Simulation summary

Crystal; Space group; Method; Plasma energy [eV]; RMS Fermi velocity [×10⁵ m/s]; Interconnect figure of merit ρλ [×10⁻¹⁶ Ω m²]; Minimum plasma energy ħω_p [eV]; Maximum plasma energy ħω_p [eV]; ρ0λ along the best axis [×10⁻¹⁶ Ω m²]
orthorhombic BIr2Zn2; Cmcm; r²SCAN; 3.45; 4.90; 21.5; 1.71; 4.48; 12.8
La2Ni3Ga; P63/mmc; r²SCAN; 3.40; 3.41; 16.8; 2.87; 3.64; 14.2
hexagonal NaSe2Yb; P63/mmc; r2SCAN+rVV10; 1.33; 1.42; 58.2; 0.59; 1.58; 43.5
tetragonal CuI4Mn; I-4; r2SCAN+U+rVV10; 1.51; 2.08; 53.8; 1.39; 1.73; 44.4